Calculated properties

At the r2SCAN meta-GGA level, CaCu2Al10 (Fmmm) shows a bare conduction-electron plasma energy E_p of 6.49 eV, a smallest eigenvalue of the unscreened plasma frequency tensor of 4.87 eV, a lowest plasmon energy of 14.99 eV, a plasmonic figure of merit −ε′/ε″ at 633 nm of 0.85, a solar energy absorption of an opaque layer of 20 % and a fraction of daylight transmitted by a 10-nm-thick film of 12 %.

At the r2SCAN meta-GGA level, Ga2Sn2S5 (gallium tin sulfide) (Pna21, no. 33) shows a K_0 of 27 GPa.

At the r2SCAN meta-GGA level, Ag4Br2Cl2F (C2/m) shows a Curie temperature (Tc) of 39 K, a mean-field critical temperature of 68 K, a Weiss constant θ of 59 K and an energy width of the spin-wave spectrum of 710 meV.

At the r2SCAN+rVV10 level, CdI (cadmium iodide) (P-3m1, no. 164) shows a mean Bader effective charge Q_B of Cd of 0.45 e and a mean Bader effective charge Q_B of I of -0.45 e.

At the r2SCAN meta-GGA level, ScIr4Ga3 (P4/mmm) shows a V/N of 14.4 Å³/atom.

According to r2SCAN meta-GGA, intermetallic MgIn2Ga2 (P4/mbm, no. 127) has a Fermi-level density of states of 0.42 per eV per atom.

According to r2SCAN+rVV10, BaCaPd (Pmma) has a Fermi-level density of states of 0.29 per eV per atom.

According to r2SCAN+rVV10 shifted to the HSE06 gap, C26H18I2N2Pd (P-1, no. 2) has a refractive index for 589 nm light polarised at an angle of 29° to the b-axis of 2.00, a principal index of refraction at λ = 589 nm with vibration direction 41° from c of 2.21 and a refractive index for 589 nm light polarised at an angle of 40° to the a-axis of 2.48.